Simulation summary

## Mn/Cu(100) (single adatom, 3% biaxial tensile strain)
transition-state theory on RPBE with r2SCAN+rVV10's prefactor results
remark: not checked against measurements
rate per path of hopping in the easiest direction (25 °C): 43000 s⁻¹
rate per path of hopping in the easiest direction (100 °C): 1.7e+06 s⁻¹
rate per path of hopping in the easiest direction (250 °C): 1.1e+08 s⁻¹
rate per path of hopping in the easiest direction (400 °C): 1.1e+09 s⁻¹

## phosphorus adatom on aluminum (100)
transition-state theory on PBEsol with r2SCAN+rVV10's prefactor results
remark: the same calculation in r2SCAN+rVV10 missed its lab check on barriers
rate per path of hopping in the easiest direction (25 °C): 0.00093 s⁻¹
rate per path of hopping in the easiest direction (100 °C): 1.3 s⁻¹
rate per path of hopping in the easiest direction (250 °C): 4800 s⁻¹
rate per path of hopping in the easiest direction (400 °C): 450000 s⁻¹

## a single P adatom on W(110)
transition-state theory on RPBE with r2SCAN+rVV10's prefactor results
remark: the same calculation in r2SCAN+rVV10 missed its lab check on barriers
rate per path of hopping in the easiest direction (25 °C): 0.080 s⁻¹
rate per path of hopping in the easiest direction (100 °C): 46 s⁻¹
rate per path of hopping in the easiest direction (250 °C): 63000 s⁻¹
rate per path of hopping in the easiest direction (400 °C): 3.5e+06 s⁻¹

## chromium adatom on platinum (111)
transition-state theory on PBEsol with r2SCAN+rVV10's prefactor results
remark: the same calculation in r2SCAN+rVV10 missed its lab check on barriers; only a scale, as the barrier is under 3 kT
rate per path of hopping in the easiest direction (400 °C): 2.1e+11 s⁻¹